Calculated properties

When Ta(Zn) in ZnSe is calculated with HSE06, the nearest-neighbour Ta–Se distance, charge state +3 is 2.41 Å, the displacement of Ta from the lattice site in charge state +3 is 0.06 Å, the nearest-neighbour Ta–Se distance, charge state +1 is 2.52 Å and the displacement of Ta from the lattice site in charge state +1 is 0.04 Å.